1. Hf2 K1 La1 O6 [Cm]: r²SCAN calculated band gap E_g 4.62 eV
2. Au1 Sc1 Si1 [P-6m2]: HSE06 calculated band gap E_g 0.00 eV
3. Br2 Rb1 [I4/mmm]: DD-r2SCANH with spin-orbit coupling calculated band gap E_g 3.35 eV
4. F8 Hf1 Zr1 [C2]: rev-vdW-DF2 calculated band gap E_g 5.47 eV
5. K4 Li1 Nb3 O10 [P6_3mc]: HSE06 calculated band gap E_g 4.38 eV
6. AgAlCl4 (silver tetrachloroaluminate) [I-4]: HSE06 calculated band gap E_g 5.17 eV
7. K2LuScS4 [P2/c]: HSE06 calculated band gap E_g 3.04 eV
8. Cl6 Sr1 Ti1 [R3]: r2SCAN+rVV10 calculated band gap E_g 2.48 eV